Simulation summary

Q: What does DFT (r2SCAN) give for AgSO4 [P-1]?
A: The largest S–ligand distance in the first coordination shell is 1.492 angstrom.

Task: estimate the DFT (r2SCAN) result for ordered Rb0.5K0.5AuSe0.5S0.5 [Amm2] (+1% equibiaxial strain in (001)).
Answer: largest S–ligand distance in the first coordination shell 2.318 angstrom and strain perpendicular to the (001) plane -0.681 %

Q: What does HSE06+D3 give for S [Cmme] (pressurized to 1.5 GPa)?
A: The largest S–ligand distance in the first coordination shell is 1.858 angstrom and the dilatation ΔV/V is -12.96 %.

Task: estimate the hybrid DFT (HSE06) result for chalcopyrite CuGaS2 [I-42d] (remark: doubtful: two programs disagree under PBEsol).
Answer: largest S–ligand distance in the first coordination shell 2.325 angstrom

Q: What does DFT (r2SCAN) give for ordered In0.5Ga0.5S [Pmn2_1] (uniaxial [010] strain of -0.8%)?
A: The largest S–ligand distance in the first coordination shell is 2.533 angstrom and the mean ε_trans is 0.603 %.

Task: estimate the DFT (r2SCAN) result for ordered InTe0.5S0.5 [Pmn2_1] (uniaxial [001] strain of +1%).
Answer: largest S–ligand distance in the first coordination shell 2.608 angstrom and mean ε_trans -0.665 %

Task: estimate the r2SCAN+D3(BJ) result for Au3SF2 [Immm].
Answer: largest S–ligand distance in the first coordination shell 2.440 angstrom

Task: estimate the r2SCAN+D3(BJ) result for TiPt2S3Se3 [Cm] (-1.5% equibiaxial strain in (001)).
Answer: largest S–ligand distance in the first coordination shell 2.507 angstrom and strain perpendicular to the (001) plane 1.631 %

Q: What does r2SCAN+D3(BJ) give for SbS2 [C2/m] (+1% equibiaxial strain in (001))?
A: The largest S–ligand distance in the first coordination shell is 2.732 angstrom and the strain perpendicular to the (001) plane is -0.473 %.

Q: What does r2SCAN+D3(BJ) give for the niobium titanium tin sulfide Nb2TiSnS8 [P-1]?
A: The largest S–ligand distance in the first coordination shell is 2.565 angstrom.

Q: What does DFT (r2SCAN) give for the silver bismuth sulfide AgBi3S6 [P-1] (uniaxial [010] strain of -1.6%)?
A: The largest S–ligand distance in the first coordination shell is 3.042 angstrom and the mean ε_trans is 0.799 %.

Q: What does DFT (r2SCAN) give for enargite Cu3AsS4?
A: The largest S–ligand distance in the first coordination shell is 2.304 angstrom.

Q: What does r2SCAN+rVV10 give for the lead zinc sulfide PbZnS2 [Pmn2_1] (pressurized to 2 GPa)?
A: The largest S–ligand distance in the first coordination shell is 2.992 angstrom and the dilatation ΔV/V is -6.805 %.

Q: What does hybrid DFT (HSE06) give for ordered Cd0.75Zn0.25Te0.75S0.25 [Pmm2]?
A: The largest S–ligand distance in the first coordination shell is 2.569 angstrom.

Task: estimate the DFT (PBEsol) result for Ag2HgSnSTe3 [Cm] (pressurized to 2 GPa).
Answer: largest S–ligand distance in the first coordination shell 2.667 angstrom and dilatation ΔV/V -4.476 %